Compound; Case; Theory; Remark; Result
OH-covered amorphous SiO2 (4.1 nm⁻²); etch step (*O)2SiF2 + H2O(g) → (*O)SiF2(OH) + *OH (H2O breaking the Si-O back bond), at a site where one Si atom starts bonded to F at 1.58, F at 1.58, O at 1.59, O at 1.61 Å, 1.45 nm² cell; r²SCAN+rVV10; "not checked against measurements; one patch of a glass that a learned potential made; one site of one small amorphous model; the reference surface relaxed to a lower form; the surface is metastable, as it has a lower form"; "E_ads before reaction (negative = bound) -0.44 eV; ΔE_rxn (separated reactants → product) -0.24 eV; reaction energy from the separated reactants to the product, at the best site found -0.40 eV"
otherwise Cl-terminated Si(001)-(2×1); reaction SbCl3(g) → SbCl2* + Cl* (dissociative adsorption) at the two atoms of one dimer (bare Si and bare Si), 2.36 nm² cell; HSE06-D3(BJ)//r²SCAN+rVV10; not checked against measurements; "E_ads before reaction (negative = bound) -0.64 eV; reaction energy ΔE, separated reactants → product -2.89 eV"